Simulation summary

Task: estimate the PET-OMAD-S (machine-learned potential) result for MgPbSn2Te4 in P2/m.
Answer: G_Hill 23.17 GPa, polycrystalline Young's modulus (Hill) 58.72 GPa, Hill-averaged Poisson ratio 0.267, longitudinal sound velocity vl (polycrystalline) 3.307 km/s, polycrystalline transverse sound velocity 1.864 km/s and θD from elastic constants 197.6 K

Task: estimate the HSE result for Si4GeSn3 in R3m.
Answer: K0 62 GPa